Computed values

Compound	Symmetry	System	Theory	Remark	Result
[WO2F3(OH)]³⁻ in aqueous solution	-	distorted octahedral, doublet	B3LYP-D4/C-PCM with no outer waters	-	O–H bond length of the H with the most positive partial charge 0.969 Å; ZPE 58.5 kJ/mol; number of atoms directly bonded to the tungsten atom 6
amorphous In-Ga-Zn oxide (In:Ga:Zn = 1:2:1)	-	O atom (neighbours Zn at 1.94 Å (which has 4 O), Ga at 1.99 Å (4 O), In at 2.10 Å (4 O), Zn at 2.11 Å (5 O); 2.41 Å from the defect) at an O vacancy (charge +2; the missing O was bonded to 1 In, 1 Ga and 1 Zn; nearest metals Zn at 2.5 Å, In at 2.8 Å, Ga at 2.9 Å, Ga at 3.2 Å and Zn at 3.3 Å)	r2SCAN ΔSCF	not checked against measurements; a learned potential made the glass; without the cell's charged background, about 0.2 eV higher per unit of positive charge	O 1s binding energy relative to the average for oxygen in the defect-free film 0.50 eV
AlNi	Pm-3m	He at a vacancy trap on the Al sublattice, He next to 7 Al and 7 Ni, one Ni atom moved from its own site to a site of Al, including the vacancy's formation, He taken from He gas, removed Al referred to the pure element	r2SCAN	not checked against measurements	E_sol (no ZPE) 4.27 eV; dissolution energy including zero-point vibrational energy 4.36 eV
monoclinic HfO2	P21/c	Sr on Hf's site next to interstitial Li, charge 0, spin 1/2, about C1 symmetry, nucleus: Hf with 7 O at 2.02 to 2.21 Å, 2.2 Å from the atom with the most spin	HSE06	this charge is never the stable one	∫(ρ↑ − ρ↓) dV over the atom's Voronoi cell -0.004 electrons; d-orbital spin population in the atom's PAW sphere -0.004 electrons
amorphous HfO2 on amorphous InGa3Zn2O8	-	O atom (bonded to 2 Ga at 1.86 to 1.93 Å and 1 Hf at 2.09 Å; 2.9 Å from the defect's centre; 0.7 Å into the amorphous InGa3Zn2O8 from the interface) at a Ga vacancy with added 2 H (charge -1; 2.9 Å into the amorphous InGa3Zn2O8 from the interface) in a stack	PBEsol ΔSCF on HSE06 geometries	atoms' shifts narrowly missed their lab check; one small model of the interface; includes a wider rearrangement of the stack	O 1s chemical shift from the average binding energy in the bulk-like region of the amorphous InGa3Zn2O8 in the absence of the defect -0.05 eV; initial-state O 1s CLS vs. the mean line of the defect-free a-InGa3Zn2O8 interior -0.21 eV; final-state contribution to the O 1s core-level shift relative to the mean line inside defect-free amorphous InGa3Zn2O8 0.16 eV
gas-phase reaction Ru(cymene) + C6H5OH → RuH(OC6H5)(cymene)	-	second reactant: a molecular model of a phenolic hydroxyl; surface modeled: an oxidised carbon mask, or a resist; cymene: p-cymene	transition-state theory with Eckart tunneling on PBE0-D3(BJ)//ωB97X-D3(BJ) (ωB97X-V for some structures)	not checked against measurements; another of the model's groups binds in the highest saddle, which may lie too low; needs a change of spin, so may be far slower; another path, which needs no crossing of spins, may set the rate; overstated, as the saddle lies below the reactants	common logarithm of the limiting high-pressure second-order rate constant in cm³/(molecule·s) at 100 °C via the singlet pathway -9.6; common logarithm of the limiting high-pressure second-order rate constant in cm³/(molecule·s) at 200 °C via the singlet pathway -10.2; common logarithm of the limiting high-pressure second-order rate constant in cm³/(molecule·s) at 300 °C via the singlet pathway -11.4; common logarithm of the limiting high-pressure second-order rate constant in cm³/(molecule·s) at 400 °C via the singlet pathway -12.2
bond-breaking step CH3CH2OH* → CH3CHOH* + H* on chlorine-precovered iridium (111), 7.8 Cl nm⁻²	-	1.03 nm² cell	harmonic transition-state theory on optB88-vdW//rev-vdW-DF2	the same calculation in rev-vdW-DF2 missed its lab check on clean surfaces' barriers; the layer rearranges into a higher form than its reference, and a lower one may exist; the search may have missed a lower arrangement of the layer; the barrier may be too low, as DFT didn't follow the whole path	log10 of the forward rate coefficient in s⁻¹ at 200 °C 3.0; log10 of the forward rate coefficient in s⁻¹ at 300 °C 4.7; log10 of the forward rate coefficient in s⁻¹ at 400 °C 5.9
reaction Cu(hfac)(vtms)* → Cu(hfac)* + vtms* on Al/Cu-terminated θ-CuAl2(101)	-	hfac: hexafluoroacetylacetonate, vtms: vinyltrimethylsilane, SiC5H12	optB88-vdW//rev-vdW-DF2	the same calculation in rev-vdW-DF2 missed its lab check	forward activation barrier from the adsorbed reactant 0.25 eV; apparent activation energy relative to the gas-phase reactant -2.23 eV